1. AgMg2InS4 (Cm): strained cells' levels (r2SCAN, without spin-orbit coupling) electron deformation potential 2.9 eV
2. Cd5Te4S (I-4), temperature: 600, bands: hse06, carriers: electrons, doping: 19: strained cells' levels (r2SCAN, without spin-orbit coupling) electron deformation potential 4.7 eV
3. LiGaO2 (Pna21): strained cells' levels (r2SCAN, without spin-orbit coupling) electron deformation potential 1.8 eV
4. CsGaS2-mC16 (C2/c): strained cells' levels (r2SCAN, without spin-orbit coupling) electron deformation potential 0.7 eV
5. SrP2 (P21/c): strained cells' levels (r2SCAN, without spin-orbit coupling) electron deformation potential 3.2 eV
6. AgZn2InSe4 (I-42m): strained cells' levels (r2SCAN, without spin-orbit coupling) electron deformation potential 5.1 eV
7. Cd2Si2SbAs3 (C2): strained cells' levels (r2SCAN, without spin-orbit coupling) electron deformation potential 5.5 eV
8. YScSe3 (Cmcm): strained cells' levels (r2SCAN, without spin-orbit coupling) electron deformation potential 2.9 eV